First-principles data

Formula & Symmetry & System & Method & Remark & Result \\
\hline
Mo6PtAl & Pm-3, #200 & +2% uniaxial strain along [001], other dimensions held & DFT (PBEsol) & - & strain-induced change in total energy 8.833 meV per atom; uniaxial tensile stress (negative in compression) 9.454 GPa \\
NaBiTi2O6 & P4mm & +1.5% biaxial strain in the (001) plane & SevenNet-l3i5+D3(BJ) (machine-learned potential) & - & strain-induced change in total energy 2.194 meV per atom; ⟨σ∥⟩ (tension positive) 2.058 GPa \\
zinc-blende GaBi & - & +0.8% uniaxial strain along [001] & PET-OMat-S (machine-learned potential) & - & strain-induced change in total energy 0.315 meV per atom; uniaxial tensile stress (negative in compression) 0.320 GPa \\
W2MoO9 & Cmmm, #65 & +1.2% biaxial strain in the (001) plane & SevenNet-l3i5 (machine-learned potential) & - & strain-induced change in total energy 5.623 meV per atom; ⟨σ∥⟩ (tension positive) 4.706 GPa \\
InAlO3 & C2/m, #12 & +3% uniaxial strain along [001] & MACE-MPA-0+D3(BJ) (machine-learned potential) & - & strain-induced change in total energy 6.805 meV per atom; uniaxial tensile stress (negative in compression) 6.101 GPa \\
ordered W0.75Mo0.25O3 & Pmm2, #25 & +1.5% uniaxial strain along [010] & SevenNet-0 (machine-learned potential) & - & strain-induced change in total energy 1.861 meV per atom; uniaxial tensile stress (negative in compression) 2.772 GPa \\
ZrNb7 & P2/m, #10 & -0.75% biaxial strain in the (100) plane & GFN1-xTB (tight binding) & doubtful: the cell isn't fully relaxed & strain-induced change in total energy 2.249 meV per atom; ⟨σ∥⟩ (tension positive) -0.308 GPa \\
ordered AlAs0.5Sb0.5 & R3m, #160 & +0.8% biaxial strain in the (10-10) plane & MACE-MPA-0+D3(BJ) (machine-learned potential) & - & strain-induced change in total energy 1.186 meV per atom; ⟨σ∥⟩ (tension positive) 0.923 GPa \\
SnPtS4 & C2/m, #12 & +3% uniaxial strain along [001] & PET-OMat-S+D3(BJ) (machine-learned potential) & - & strain-induced change in total energy 7.367 meV per atom; uniaxial tensile stress (negative in compression) 3.849 GPa \\
ordered Mg0.25Zn0.75O & P3m1, #156 & +1.2% biaxial strain in the (11-20) plane & optB88-vdW & - & strain-induced change in total energy 1.892 meV per atom; ⟨σ∥⟩ (tension positive) 2.168 GPa \\
ordered Mg0.2Zn0.8S & R3m, #160 & +2% biaxial strain in the (0001) plane & PET-OMAD-S+D3(BJ) (machine-learned potential) & - & strain-induced change in total energy 6.812 meV per atom; ⟨σ∥⟩ (tension positive) 2.772 GPa \\
Cs2LiInCl6 & P4/mmm, #123 & +3.6% uniaxial strain along [110] & DFT (PBEsol) & - & strain-induced change in total energy 4.085 meV per atom; uniaxial tensile stress (negative in compression) 1.325 GPa \\